bare W(110), reaction C4H4N* + H2O → pyrrole + OH* at a full inhibitor layer of pyrrole (bound by pyrrole → C4H4N* + ½ H2; 4.7 per nm²), 1.48 nm² cell by optB88-vdW//r2SCAN+rVV10 (remark: r2SCAN+rVV10 missed its lab check on layers' densities and losses) → reaction barrier from the adsorbed state 0.83 eV, E<sub>TS</sub> − E(separated reactants) 0.36 eV, reaction energy with the products still adsorbed, referenced to the separated reactants -1.06 eV, reaction energy from the separated reactants to the separated products -0.04 eV, gaseous product desorption energy 1.01 eV
amorphous HfO2 with 6.7 OH per nm², reaction CoCp2 → Co(C5H5)* + C5H5* (CoCp2 = bis(cyclopentadienyl)cobalt), 1.19 nm² cell by HSE06-D3(BJ)//r2SCAN+rVV10 (remark: not checked against measurements; a structure isn't fully relaxed; its electronic state is in doubt; one patch of a glass that a learned potential made) → reaction energy with the products still adsorbed, referenced to the separated reactants -0.57 eV
α-cristobalite SiO2(101) with 4.9 Si-H per nm², reaction Mo(CO)6 → Mo(CO)5* + CO, 1.63 nm² cell by ωB97M-V//r2SCAN+rVV10 (remark: r2SCAN+rVV10 missed its lab check on barriers; a lower path may exist; the saddle may be that of another motion) → reaction barrier from the adsorbed state 1.44 eV, E<sub>TS</sub> − E(separated reactants) 0.99 eV
clean TiN(100), reaction CCTBA → Co2(CO)5(C6H10)* + CO* (CCTBA = dicobalt hexacarbonyl tert-butylacetylene) at a full inhibitor layer of butanethiol (bound by BuSH → C4H9S* + ½ H2; 5.6 per nm²), less one molecule per cell,, 1.78 nm² slab cell, gas phase at 10 Pa by transition-state theory on r2SCAN+rVV10 (remark: not checked against measurements; from a constrained structure, not a true saddle; its electronic state is in doubt; the reference layer relaxed to a lower form; with estimated vibrations) → base-10 logarithm of the Arrhenius A factor for reaction from the adsorbed precursor state in s⁻¹ at 250 °C 12.9, log10[k(250 °C)/s⁻¹] for the adsorbed precursor state reacting -34.0